Computed values

compound	system	functional	remark	ΔBE(C 1s) vs. C bonded to N and 2 C in C6H5NH2(g) [eV]
α-cristobalite SiO2(101) with 2.4 OSiMe3 and 2.4 OH per nm²	C atom (in a molecule with no bond to the surface; bonded to 2 C and N) of intact adsorbed aniline, coverage 0.61 per nm²	HSE06 ΔSCF on r²SCAN+rVV10 geometries	not checked against measurements; one of several forms of this termination	-0.96